r2SCAN predicts that HfZr2NiRh2In3 in Amm2 has a formation energy of -0.66 eV/atom.
r2SCAN+rVV10 gives Ba$_{3}$Te$_{2}$S in Immm, #71 a formation energy of -2.19 eV/atom.
r2SCAN predicts that MgMnSc$_{4}$S$_{8}$ in R3m, #160 has a formation energy of -1.91 eV/atom.
r2SCAN+rVV10 predicts that C30H44N2O4 in P-1 has a formation energy of -0.19 eV/atom.
r2SCAN+U+rVV10 predicts that VOI$_{2}$ in Immm, #71 has a formation energy of -1.16 eV/atom.
r2SCAN gives La$_{5}$Ni$_{6}$Ga$_{11}$ in Cmmm, #65 a formation energy of -0.60 eV/atom.
r2SCAN predicts that Mg$_{6}$Au$_{5}$As in Immm, #71 has a formation energy of -0.55 eV/atom.
r2SCAN predicts that Pd$_{3}$Pt$_{4}$In$_{2}$ in C2/m, #12 has a formation energy of -0.41 eV/atom.